Formula & Symmetry & System & lab value & Method & Remark & Theoretical energy gap [eV] \\
\hline
ScPt$_2$Ga intermetallic & P6$_3$/mmc, hexagonal & - & - & DFT-HSE06 & - & 0.00 \\
TaMn4Ru & F-43m & -1% biaxial strain in the (111) plane & - & HISS & - & 0.00 \\
Cd3ZnS3Te & P3m1 & +1.5% biaxial strain in the (0001) plane & - & DFT-HSE06 & - & 0.72 \\
AgZn$_3$InS$_5$ (silver zinc indium sulfide) & P1, triclinic & - & - & DFT-PBEsol & - & 1.18 \\
ZrS & P4/nmm & +1.6% biaxial strain in the (110) plane & unstrained ZrS (NaCl type, Fm-3m): band gap 0 eV (a metal, no gap) & TM & - & 0.00 \\
Mg$_2$HfO$_4$ (magnesium hafnium oxide) & Fd$\bar{3}$m, cubic & at 8 GPa & - & HLE17 & - & 5.99 \\
ScTiFe$_4$ intermetallic & F$\bar{4}$3m, cubic & - & - & HSE12s & doubtful & 0.00 \\
LaCuP$_2$ (lanthanum copper phosphide) & I$\bar{4}$m2, tetragonal & on the lattice of YCuP2 & - & DFT-r2SCAN & - & 0.00 \\